PET-OMat-S (machine-learned potential) predicts that hexagonal Ni5Zn [P-62m, #189] has a bulk modulus of 182 GPa.